First-principles data

| Compound | Space group | Case | Theory | Result |
|---|---|---|---|---|
| Cs<sub>4</sub>Cd<sub>2</sub>GeSiTe<sub>8</sub> | Cc | - | Boltzmann equation in r2SCAN+rVV10 | mean phonon Γ/ω (r2SCAN+vdW, 300 K) 9.8 % |
| Cs<sub>2</sub>HgGeSe<sub>4</sub> | C2/c | temperature: 300 | Boltzmann equation in r2SCAN+rVV10 | mean phonon Γ/ω (r2SCAN+vdW, 300 K) 8.1 % |
| MoB<sub>2</sub>S<sub>4</sub> | R3m | temperature: 300 | Boltzmann equation in r2SCAN+rVV10 | mean phonon Γ/ω (r2SCAN+vdW, 300 K) 0.2 %; coherence fraction κ<sub>C</sub>/(κ<sub>P</sub> + κ<sub>C</sub>) at room temperature from r2SCAN BTE calculations 0.00 % |
| Cs3K7Zn4Sn4Te17 | R3m | temperature: 300 | Boltzmann equation in r2SCAN+rVV10 | mean phonon Γ/ω (r2SCAN+vdW, 300 K) 10.7 % |